Calculated properties

Within G0W0@ωB97X-D3(BJ)//ωB97X-D3(BJ), gaseous FeF(CO)4 (name: tetracarbonylfluoroiron) (remark: not checked against measurements) is found to have a binding energy of occupied level 1, counted from the highest, with levels of like energy grouped of 8.3 eV, a binding energy of occupied level 2, counted from the highest, with levels of like energy grouped of 8.7 eV, a binding energy of occupied level 3, counted from the highest, with levels of like energy grouped of 9.1 eV, a binding energy of occupied level 4, counted from the highest, with levels of like energy grouped of 9.4 eV, a binding energy of occupied level 5, counted from the highest, with levels of like energy grouped of 9.6 eV and a binding energy of occupied level 6, counted from the highest, with levels of like energy grouped of 9.9 eV.

RhCl3 + N2H4 → Rh(NH2)2Cl3 (gas phase, oxidative addition) was studied in transition-state theory with Eckart tunneling on PBE0-D3(BJ)//ωB97X-D3(BJ) (remark: the same calculation in ωB97M-V missed its lab check on rates; a ground state's spin is unsure; spin-contaminated; may be far slower at low pressure; the pair may be trapped as a complex), where its log10(k∞/cm³ molecule⁻¹ s⁻¹) at 100 °C equals -13.8, its log10(k∞/cm³ molecule⁻¹ s⁻¹) at 200 °C equals -13.9, its log10(k∞/cm³ molecule⁻¹ s⁻¹) at 300 °C equals -13.9 and its log10(k∞/cm³ molecule⁻¹ s⁻¹) at 400 °C equals -13.8.

Within r2SCAN meta-GGA, AlAs [F-43m] (in compression along [100], other stresses relaxed) is found to have a relative volume change at 0.8% compressive strain of -0.3 %, a relative volume change at 2% compressive strain of -0.7 %, a relative volume change at 4% compressive strain of -1.4 %, a relative volume change at 6% compressive strain of -2.0 %, a relative volume change at 8% compressive strain of -2.6 % and a relative volume change at 10% compressive strain of -3.3 %.

A Zn atom (with a share of the trapped electrons; neighbours O at 2.03, 2.08 and 2.09 Å; nearest metal Ga at 2.50 Å; 1.66 Å from the defect) at an O vacancy holding one H (charge -1; as H on metal; the missing O was bonded to 2 Ga and 1 Zn; nearest metals Zn at 1.7 Å, Ga at 1.7 Å, Ga at 2.1 Å, Zn at 3.4 Å and Ga at 3.5 Å) in amorphous Ga-Zn-O with Ga:Zn = 1:1 was studied in LAK ΔSCF on r2SCAN geometries (remark: not checked against measurements; a learned potential made the glass; metals trap two of the electrons; without the cell's charged background, about 0.2 eV higher per unit of positive charge), where its Zn 2p chemical shift in binding energy, referenced to the average of all Zn sites in the defect-free film equals 0.06 eV.

an MFM capacitor at V = 0 (film: Pca21 HfO2 (001), both electrodes: TiB2 (0001) with Ti termination) (monodomain ferroelectric 8 cation layers thick, AlB2-phase TiB2 strained to be commensurate with it, sharp interfaces, zero of polarization at cubic fluorite) was studied in LDA on r2SCAN+rVV10 geometries (remark: the same calculation in r2SCAN+rVV10 missed its lab check; includes any change in the interface's bonding), where its ΔΦB for electrons (P away from electrode − P toward electrode) equals 0.29 eV.

The reaction Si-Si + H2 → Si-H + H-Si of one molecule with one Si-Si bond in amorphous SiOₓ with x = 1.75 (modelled as Si40O70) (at one 2.33 Å bond picked for a low transition state and as typical, with the attacked Si bonded to 3 O and 1 Si, and the leaving Si to 2 O and 2 Si at angles of 103°, 113° and 114° to the bond) was studied in r2SCAN+rVV10 (remark: barely checked against measurements; the glass is a bond-switching model; other bonds change too; probably about 0.2 eV too low, to judge by coupled cluster on molecules), where its ΔE‡ (relative to the separated gas molecule and glass) equals 2.26 eV and its ETS − E(lowest state of the molecule beside the bond) equals 2.36 eV.

Within r2SCAN with a full core hole, an O atom (of a hydroxyl; neighbours In at 2.24 Å (which has 6 O), In at 2.25 Å (5 O), Zn at 2.27 Å (5 O); H at 0.970 Å; 0.97 Å from the defect) at interstitial H (charge +1; as a hydroxyl; nearest metals In at 2.6 Å, In at 2.6 Å, Zn at 2.7 Å, Zn at 2.7 Å and In at 3.0 Å) in a-In–Ga–Zn–O with cation ratio In:Ga:Zn = 5:1:6 (remark: such values missed their lab check; a learned potential made the glass) is found to have a defect-induced shift of the same atom's O K-edge onset of 1.97 eV and an E_centroid(with defect) − E_centroid(without defect) for the same atom's O K-edge absorption of 0.85 eV.

An ordered monolayer of the phosphonic acid C8H19O3P (R-PO(OH)2 → RPO3* + H2, R = octyl) on bare Ir(111) surface (grafting density 5.24 molecules/nm², 1 per simulation cell) was studied in r2SCAN+rVV10 on rev-vdW-DF2 geometries (remark: not checked against measurements), where its WF of the uncoated surface equals 5.64 eV.

Within r2SCAN with HSE06 band edges, a Pd substitutional on Mg in MgZnO2 [#26] (ordered phase of the alloy) is found to have a ZPL of the conduction-band-to-defect transition (initial charge state +1) of 2.01 eV, a relaxation energy for electron capture in charge state +1 of 0.78 eV, an avg. phonon energy (e⁻ capture at q = +1) of 63 meV, a Huang–Rhys factor (lower bound) for electron capture in the +1 charge state of 12.3, a classical electron capture barrier ΔEb (initial charge +1) of 0.49 eV and a 300 K emission peak width (FWHM) for capture of a CBM electron by the +1 charge state of 0.57 eV.

Within r2SCAN meta-GGA, an O atom (bonded to 4 In; 2.78 Å from the defect) at an O vacancy holding one H (charge +1; as H on metal; the missing O was bonded to 4 In; nearest metals In at 2.3 Å, In at 2.4 Å, In at 2.5 Å, In at 2.6 Å and In at 3.5 Å) in non-crystalline In2O3 (remark: not checked against measurements; a learned potential made the glass; without the cell's charged background, about 0.2 eV higher per unit of positive charge; with the core hole its sign may differ) is found to have an initial-state chemical shift of the O 1s binding energy from its mean in the defect-free film of 0.30 eV and a change in the atom's initial-state O 1s binding energy on introducing the defect of 0.04 eV.

An Ag substitutional on Ti in rutile titanium dioxide [#136] (charge 0, spin 1/2, about D2h symmetry, nucleus: Ti with 6 O at 1.90 to 2.01 Å, 3.6 Å from the atom with the most spin, mean of 4 alike) was studied in HSE06 hybrid DFT (remark: hardly checked against measurements for such a metal; this charge is never the stable one), where its ⁴⁷Ti principal hyperfine coupling constant (smallest in magnitude) equals 0.08 MHz, its principal value of A(⁴⁷Ti) with the second-largest magnitude equals 0.70 MHz, its ⁴⁷Ti hyperfine matrix eigenvalue with the largest absolute value equals -1.53 MHz and its core-polarization (CP) term of the ⁴⁷Ti contact hyperfine interaction equals 0.55 MHz.

Within PBE0-D3(BJ)/SMD//B3LYP-D4, the aqueous cleavage of the Si-O bond of Si-OH at a corner of the cage Si4O6, whose other corners bear H (a cluster model of SiO2) by OH⁻ (3 further explicit waters, etchant at 1 mol/L, associative path) (remark: this method missed its lab check) is found to have a G_rel of the product complex (25 °C, reference: infinitely separated reactants) of -34.8 kJ mol⁻¹.

Within BEEF-vdW on rescaled rev-vdW-DF2 geometries, a single Ge-for-Ni substitution 0.1 Å under the mixed Ni–Si termination of NiSi(010) (unit cell with b < a < c, Ge leaves the site during geometry optimization) (remark: the same calculation in rev-vdW-DF2 missed its lab check on pure metals) is found to have a Ge-for-Ni substitutional energy E_subst (reference states: pure solid Ge, pure ferromagnetic solid Ni) of 0.58 eV and an energy change on moving the impurity to this site from an equivalent site 5.0 Å below the surface of -2.52 eV.

An added O atom (bonded to 5 Ti at 2.09 to 2.22 Å; 2.3 Å into the electrode from the electrode's outer plane) at interstitial O (2.3 Å into the electrode from the electrode's outer plane) in a stack of monoclinic HfO2(010) between TiN(001) electrodes was studied in PBEsol ΔSCF on r2SCAN geometries (remark: atoms' shifts narrowly missed their lab check; one small model of the interface; the stack has a lower, rebuilt form; includes a wider rearrangement of the stack; atoms move off their sites; the shift's zero is unsure by a few tenths of an eV; includes this model's interface dipole), where its O 1s CLS vs. the average BE 3–5.5 Å from the metal in defect-free m-HfO2(010) equals -0.27 eV, its O 1s binding energy shift due to initial-state effects, taking as reference the mean line 3 to 5.5 Å from the metal in the defect-free monoclinic HfO2(010) film equals 0.50 eV and its core-hole screening contribution to the O 1s BE shift, referenced to the average over sites 3–5.5 Å from the metal in defect-free m-HfO2(010) equals -0.77 eV.

the reaction RhCp(CO)2* → Rh(cyclo[CCHCHCHCH])(CO)2* + H* on Rh(211) precovered with 11.2 H per nm² (1.78 nm² of surface per periodic cell) was studied in rev-vdW-DF2 (remark: this method missed its lab check on clean surfaces' barriers; the barrier may be too low, as DFT didn't follow the whole path; DFT didn't follow the whole path; the saddle is mainly another motion than the bond's breaking), where its apparent activation energy relative to the gas-phase reactant equals -2.95 eV.

A Si atom (bonded to 1 H at 1.68 Å, 3 Si at 2.33 to 2.34 Å and 1 Ge at 2.57 Å; bonded to the added H; 7.8 Å into the Si0.75Ge0.25 from the other interface) at interstitial H (charge -1; 7.8 Å into the Si0.75Ge0.25 from the interface) in a stack of coherently strained Si0.75Ge0.25 on (001) silicon was studied in HSE06 ΔSCF (remark: atoms' shifts narrowly missed their lab check; one small model of the interface; the frozen core made Si's shifts 12% too large in test molecules), where its ΔBE(Si 2p) vs. the interior average of defect-free Si0.75Ge0.25 equals -0.41 eV.

The reaction GeCl4(g) + H* → GeCl3* + HCl(g) (exchange with a surface group; the two bonds swap partners) at a surface Si atom on H/Si(111) (cell cross-section 1.15 nm² parallel to the surface) was studied in r2SCAN+rVV10, where its ZPE(TS) − ZPE(adsorbed state) equals -0.10 eV, its zero-point energy correction to the transition-state energy relative to the separated reactants equals -0.09 eV, its ΔZPE_ads before reaction equals 0.01 eV and its zero-point correction to ΔE_rxn, from the separated reactants to the separated products equals -0.05 eV.

the cleavage of adsorbed Si3H8 to adsorbed SiH3SiH2SiH2 plus adsorbed H on Ru/Si-terminated CsCl-type RuSi(110) precovered to 2.1 tmm per nm² (0.97 nm² cell, tmm: trimethylenemethane) was studied in r2SCAN+rVV10//rev-vdW-DF2 (remark: not checked against measurements; an adsorbate has partly split; it may split as it lands; the surface itself rearranges), where its reaction energy relative to isolated adsorbed species, without coadsorbate interactions equals -0.15 eV.

the reaction Ti(CH3)2Cp2* + H* → Ti(CH3)Cp2* + CH4* on N/Ti-terminated TiN(100) was studied in harmonic transition-state theory on optB88-vdW//rev-vdW-DF2 (remark: the same calculation in rev-vdW-DF2 missed its lab check on barriers), where its log10 of the forward rate constant in site⁻¹ s⁻¹ at 200 °C and unit coverages equals 1.9, its log10 of the forward rate constant in site⁻¹ s⁻¹ at 300 °C and unit coverages equals 3.8, its log10 of the forward rate constant in site⁻¹ s⁻¹ at 400 °C and unit coverages equals 5.1 and its 300 °C reverse rate constant per site at unit coverages, log10(k/s⁻¹) equals -9.4.

a shorted MIM structure with TiN(001) plates and a (001)-oriented P4mm PbZr0.5Ti0.5O3 insulator (16 cation planes thick, ending in (Zr,Ti)O2 below and PbO above, ordered alloy, rock-salt TiN strained to fit the film, abrupt single-domain model, polarized toward the top interface) was studied in r2SCAN+rVV10 (remark: not checked against measurements; the electrode is strained by up to 5.5%; sensitive to spin), where its dielectric displacement at the film centre equals 85.4 μC/cm².

Within HSE06-D3(BJ)//r2SCAN+rVV10 with a CCSD(T) cluster correction, the reaction O-Sn(NMe2)3* + H2S → O-Sn(NMe2)2(SH)* + HNMe2 (co-reactant's ligand exchange; following O-H* + Sn(NMe2)4 → O-Sn(NMe2)3* + HNMe2; the grafted Sn is bonded to one O of the surface) on α-cristobalite SiO2(101) with a single-silanol density of 4.9 nm⁻² (calculated in a cell of 1.63 square nanometers) (remark: r2SCAN+rVV10 missed its lab check on barriers) is found to have a highest minimum-to-saddle barrier of 0.28 eV, an E(TS) − E(separated reactants) of -0.28 eV, a transition-state energy relative to the adsorbed products of 0.34 eV and an overall activation energy (maximum energy increase from any state to any later state, including desorption) of 0.28 eV.

Within r2SCAN+rVV10//rev-vdW-DF2, AlH(N(CH3)3)* decomposition to AlH* and N(CH3)3* on the aluminum-terminated (100) surface of NiAl (remark: the same calculation in rev-vdW-DF2 missed its lab check; only an estimate, as no saddle converged) is found to have an activation energy (Ea) relative to the adsorbed reactant state of 1.07 eV.

The O primary knock-on atom (PKA) in magnesium oxide [#225] ([0.63 1 -0.58] recoil in a 184-atom cell at 0 K, 6-fold Mg coordination, launched 40° from the vector to a bonded neighbour, initial line of flight passing 0.9 Å from the Mg atom 3.5 Å ahead) was studied in r2SCAN molecular dynamics (remark: this method missed its lab check in oxides; from the kinematics of one head-on collision with a free atom), where its minimum incident H ion energy to transfer the threshold displacement energy (any surviving defect) equals 347 eV, its minimum incident He ion energy to transfer the threshold displacement energy (any surviving defect) equals 121 eV, its minimum incident B ion energy to transfer the threshold displacement energy (any surviving defect) equals 80.5 eV, its minimum incident F ion energy to transfer the threshold displacement energy (any surviving defect) equals 78.1 eV, its minimum incident Ar ion energy to transfer the threshold displacement energy (any surviving defect) equals 94.9 eV and its minimum incident As ion energy to transfer the threshold displacement energy (any surviving defect) equals 134 eV.

The N primary knock-on atom (PKA) in gallium nitride [#186] (wurtzite, coordinated by 4 Ga, 192-atom supercell at 0 K, recoil direction about 3° from [11-20] and 38° from the direction to a bonded neighbor, impact parameter 0.2 Å with the N atom 3.2 Å ahead) was studied in r2SCAN molecular dynamics (remark: not checked against measurements; may be off, as a trajectory didn't conserve energy well), where its threshold displacement energy for any permanent damage equals 15.0 eV and its displacement threshold energy Ed for creating a Frenkel pair of any atom equals 15.0 eV.

Within r2SCAN meta-GGA, an O atom (bonded to 3 In and 1 Zn; 3.21 Å from the defect) at an O vacancy holding one H (charge -1; as H on metal; the missing O was bonded to 2 In, 1 Ga and 1 Zn; nearest metals In at 2.0 Å, In at 2.2 Å, Zn at 2.5 Å, Ga at 3.0 Å and Zn at 3.1 Å) in a-In–Ga–Zn–O with cation ratio In:Ga:Zn = 2:1:3 (remark: such values missed their lab check; a learned potential made the glass; metals trap two of the electrons, and in HSE06 such forms are almost never as stable as charge +1) is found to have a ¹⁷O quadrupole coupling C_Q (eQV_zz/h) of 2.78 MHz and an EFG tensor asymmetry of 0.77.

Within harmonic transition-state theory on RPBE//rev-vdW-DF2, the surface reaction NH3_ads → NH2_ads + H_ads on Ru(0001) with 2.9 × 10¹⁴ cm⁻² of preadsorbed CH2CHCH2 (1.02 nm² of surface per periodic cell) (remark: any barrier to entering the layer is left out) is found to have a log10 of the probability of reaction per impinging gas molecule at 300 °C, provided the layer does not block it of -11.2.

Within HSE06 hybrid DFT, an N vacancy with added F near the interface of Si3N4 on the polar faces of GaN (3.4 Å inside the a-Si3N4 layer, measured from interface 1 with the Ga-face (0001) of GaN) (remark: one site in one model; shallow levels aren't counted) is found to have a stable charge state q at EF = EV (GaN) of 2 e and a most stable defect charge when the Fermi energy is at the bottom of the GaN conduction band of 0.00 e.

The complex formed by an Y substitutional on Al and a Hf substitutional on Al in corundum (alumina) (charge 0, spin 1/2, about C3 symmetry, nucleus: Al with 6 O at 1.84 to 2.01 Å, 3.53 Å from the atom with the most spin, mean of 3 alike) was studied in DD-PBE0 on HSE06 geometries, where its ²⁷Al quadrupolar coupling constant equals -4.01 MHz and its spin density integrated over the atom's Voronoi cell equals 0.001 electrons.

Within r2SCAN+rVV10, an antipolar Pbca ZrO2 (010) slab in vacuum (6 cation layers) (hkl in the 10.1 × 5.3 × 5.1 Å cell setting, 2 HF/51 Å² adsorbed on each face) (remark: not checked against measurements) is found to have an average bond length of 2-fold coordinated surface F of 2.15 angstrom, a mean Bader charge of 2-coordinate fluorine at the surface of -0.77 e, an average bond length of 2-fold coordinated surface O of 1.99 angstrom, a mean Bader charge of 2-coordinate oxygen at the surface of -1.26 e, an average bond length of 3-fold coordinated surface O of 2.12 angstrom and a mean Bader charge of 3-coordinate oxygen at the surface of -1.33 e.

the activated complex through which TaH3Cl2 and SiH4 exchange ligands in the gas phase to form TaH4Cl and SiH3Cl (singlet pathway) was studied in ωB97X-D3(BJ), where its absolute frequency of the imaginary mode equals 269 cm-1, its d(Ta–Si) of the additional bond between the reactants equals 2.66 angstrom, its MBO(Ta–Si) for the additional bond between reactants 1 and 2 equals 0.40, its d(Ta–H) of the additional bond between the reactants equals 2.11 angstrom, its MBO(Ta–H) for the additional bond between reactants 1 and 2 equals 0.20 and its sum of Hirshfeld atomic charges Σq over the fragment from reactant 1 equals -0.15 e.

Y at a substitutional site in diamond (carbon) (charge +2, spin 3/2, about C3v symmetry, nucleus: C with 4 C at 1.52 to 1.54 Å, 3.62 Å from the atom with the most spin, mean of 3 alike) was studied in r2SCAN on HSE06 geometries (remark: the ground state is unsure; in a test radical the isotropic part was over 25% off the all-electron value), where its A_iso(¹³C) equals 4.51 MHz and its anisotropic ¹³C HFC A_aniso (A∥ = A_iso + 2A_aniso) equals 0.79 MHz.

Si3H8(ads) → SiH3SiH2(ads) + SiH3(ads) on Si-terminated WSi2(112) (tetragonal phase) precovered with 14.5×10¹⁴ F atoms/cm² (1.24 nm² of surface per periodic cell) was studied in optB88-vdW//rev-vdW-DF2 (remark: the same calculation in rev-vdW-DF2 missed its lab check on clean surfaces' barriers; the surface itself rearranges; the layer rearranges into a lower form than its reference; the layer has a lower arrangement that the search missed; counts from the reactant's rearranged layer; may include a further rebuilding of the surface; a lower path may have been missed; only an estimate, as no saddle converged), where its activation energy (Ea) relative to the adsorbed reactant state equals 2.54 eV.